Crystal & Case & Theory & Remark & Result \\
\hline
sphalerite-structure ZnO:(Li,B) with 8.33 at.% Li and 8.33 at.% B relative to all cations & cell and ions relaxed to zero stress, single Zn$_{40}$Li$_{4}$B$_{4}$O$_{48}$ SQS cell & r²SCAN+rVV10 & not checked against measurements & energy above the wurtzite phase -17.0 meV per formula unit \\
a shorted capacitor of polar (Pca21) Hf0.5Zr0.5O2 (001) between Ta-ended TaN(111) electrodes & 8 cation planes thick, ordered alloy, rock-salt TaN strained to fit the film, abrupt single-domain model, polarization counted from cubic fluorite, with 1/2 O added for each outermost cation at its top interface, polarized away from the top interface & LDA on r²SCAN+rVV10 geometries & not checked against measurements; an electrode reconstructed; an electrode reconstructed in the reference capacitor & top-contact Schottky barrier for electrons minus that of the stoichiometric contact -0.27 eV \\
O vacancy occupied by a single H atom in amorphous In-Ga-Sn-O (In:Ga:Sn = 4:1:1) & site-averaged value & r²SCAN + transition-state theory & a learned potential made the glass; not checked against measurements; in r2SCAN it would probably ionise first at some sites & base-10 logarithm of the transition-state-theory rate (per second) of the lowest-barrier H hop between metal neighbors, q = +1, 100 °C -11.1; base-10 logarithm of the transition-state-theory rate (per second) of the lowest-barrier H hop between metal neighbors, q = +1, 250 °C -4.1; base-10 logarithm of the transition-state-theory rate (per second) of the lowest-barrier H hop between metal neighbors, q = +1, 400 °C -0.3 \\
dissociation of adsorbed AlI$_{3}$ into adsorbed AlI$_{2}$ and I on CH$_{2}$CHCH$_{2}$-precovered Al/Rh-terminated RhAl(110) (3.0 CH$_{2}$CHCH$_{2}$/nm²) & A = 1.01 nm² & harmonic transition-state theory on RPBE//rev-vdW-DF2 & no saddle, and the path may rise further; may be too fast, as any rise to the separated fragments isn't counted & base-10 logarithm of the forward reaction rate constant in s⁻¹ at 200 °C 2.6; base-10 logarithm of the forward reaction rate constant in s⁻¹ at 300 °C 4.3; base-10 logarithm of the forward reaction rate constant in s⁻¹ at 400 °C 5.5; log10 of the reactive uptake coefficient at 300 °C, excluding site blocking by the layer -10.5 \\
α-cristobalite SiO2(101) with 4.9 single silanols per nm² & Cl atom (in Cl2H2NV; bonded to V; one of 2 alike) of the adsorbed product of the step O-VCl3* + NH3 → O-VCl2(NH2)* + HCl (earlier: VCl4 binds at O-H and loses Cl as HCl), coverage 0.61 per nm² & HSE06 ΔSCF on r²SCAN+rVV10 geometries & its lab check passed, but had no case like this; the product may have lower forms & BE(Cl 2p3/2) relative to E$_{vac}$ of the surface prior to adsorption (single-line experimental calibration) 204.95 eV \\
clean GaN(10$\bar{1}$0) & band of the symmetric N-C stretch of CH3 bonded to N (mixed with the rock of CH3 bonded to N; one mode per cell) at the reacting site after the step SiMe3(NMe2) → SiMe3* + NMe2*, simulation cell of 1.0 nm² & r²SCAN+rVV10 & not checked against measurements; the product may have lower forms & infrared band strength per cell for out-of-plane polarisation 12 km/mol \\
zinc-blende SiC & Mn substitutional on Si, neutral charge state, spin moment 3 μ$_{B}$, defect density 1×10²⁰ cm⁻³, within the RTA at 300 K & r²SCAN + T-matrix and Boltzmann transport & this method missed its lab check; leaves out scattering by the defect's spin or reorientation; rough, as its electronic state depends on the k-points; rough, as an atom is too loosely held to be harmonic; sensitive to a small gap between the defect's levels & vibrational frequency below which modes carry 50% of the phonon heat flux 9.7 THz; phonon MFP Λ at κ$_{cum}$/κ$_{L}$ = 50% 34 nm \\
aqueous [VO(C4H4O6)(OH)(H2O)2] & distorted octahedral, singlet, ligand bound by 1 alcohol O and 1 carboxyl O, protonated at alcohol O and carboxyl O; ligand, in any protonation state: L-tartrate & ωB97M-V/SMD//B3LYP-D4 with no outer waters & - & Wiberg bond index (WBI) of the V–O(alcohol) bond to the ligand 0.86; Wiberg bond order of the V–O(carboxyl) bond 0.45; Wiberg bond order between V and the oxo ligand 2.08; vanadium–hydroxo Wiberg bond order (WBO) 0.98; minimum V–water Wiberg bond order 0.10; max. WBI(V–OH2) 0.31 \\